First-principles data

Calculations on CaSb2SnO6 (R3) with r2SCAN meta-GGA yield a compression modulus of 62 GPa. With rSCAN, we obtain for CsRbCaCl4 (I4mm) a formation energy per atom of -2.45 eV per atom. Calculations on Mg2Pb3S5 (R-3m) (-1% uniaxial strain along [1-100]) with r2SCAN meta-GGA yield a strain energy E_s of 0.507 meV atom⁻¹ and a uniaxial tensile stress (negative in compression) of -0.712 GPa. With DFT-LDA, we obtain for antiferroelectric KCN a mean atomic volume of 20.2 A^3/atom. With MS-B86bl, we obtain for Ag4CuAu3As4 (I-42m) (remark: doubtful: it includes the strain energy of another functional's geometry) a formation energy per atom of 0.10 eV per atom. Calculations on IrCu8 (I4/mmm) (+1.5% [110] uniaxial strain) with r2SCAN meta-GGA (remark: without LO-TO splitting) yield a highest phonon wavenumber at q = 0 (without LO–TO splitting) of 239 cm^-1. Calculations on KLiCu2Br4 (I222) with r2SCAN meta-GGA yield a calculated minimum direct band gap of 3.026 eV. Calculations on ScW2Si2 (P4/mbm) with DFT (PBEsol) yield a calculated band-gap energy of 0.00 eV. Calculations on Ta2AgGa5 (P4/mmm) (in the unit cell of Ta2AgAl5) with HSE06 hybrid DFT yield a calculated band-gap energy of 0.00 eV. Calculations on Ni4AlGe3 (Im-3m) with r2SCAN meta-GGA yield a formation energy per atom of -0.14 eV per atom. With MACE-MPA-0 (machine-learned potential), we obtain for NbIrRhPt (Pmmm) a softest optical mode frequency at q = 0 (negative if unstable) of 117.0 cm^-1. With r2SCAN meta-GGA, we obtain for KMg4P3 (R-3m) a mean atomic volume of 23.3 A^3/atom. With r2SCAN meta-GGA, we obtain for MgCdZn2Te4 (R3m) a mean atomic volume of 31.5 A^3/atom. With r²SCAN+D3(BJ), we obtain for Zr3S5Te (P3m1) (+3% [11-20] uniaxial strain, lateral dimensions fixed) a softest optical mode frequency at q = 0 (negative if unstable) of 20.21 cm^-1. With SCAN+rVV10, we obtain for Ca3Al2As4 (C2/c) (+2.4% biaxial strain in the (010) plane) a calculated minimum direct band gap of 1.497 eV. Calculations on RbCa2O6I (R-3) with r²SCAN+D4 yield a maximum zone-centre phonon frequency ω_max of the modelled cell of 740.4 cm^-1. With SCAN, we obtain for SrNiAuZn (R3m) (remark: doubtful: it includes the strain energy of another functional's geometry) a formation energy per atom of -0.44 eV per atom. With r2SCAN meta-GGA, we obtain for RbTlGeCl5Br (Imm2) a cell parameter a of 7.036 Å, a cell parameter along the b axis of 7.099 Å, a lattice constant c of 10.03 Å, a crystallographic density D_x of 4.109 g/cm³ and a mean NN distance of 2.599 Å. Calculations on Ti5Si (Cmmm) with PET-OMAD-S (machine-learned potential) (remark: without LO-TO splitting) yield a highest phonon wavenumber at q = 0 (without LO–TO splitting) of 305 cm^-1. With r2SCAN meta-GGA, we obtain for InSb-I (+2.4% [110] uniaxial strain) a strain energy E_s of 3.413 meV atom⁻¹ and a uniaxial tensile stress (negative in compression) of 1.323 GPa. With r²SCAN+D3(BJ), we obtain for ScGeTe3 (P-31m) (in the unit cell of ScSiTe3) a calculated minimum direct band gap of 1.048 eV. Calculations on In4PAs2Sb (R3m) with DFT (PBEsol) yield a compression modulus of 53 GPa. With r²SCAN+D3(BJ)-ATM, we obtain for CuIn4AlS8 (P-42m) a conduction-band effective mass of 0.21 mₑ. With N12, we obtain for CuBC4N4 (P-43m) (+2.4% biaxial (111) strain at constant perpendicular cell length) (remark: without LO-TO splitting) a highest phonon wavenumber at q = 0 (without LO–TO splitting) of 2337 cm^-1.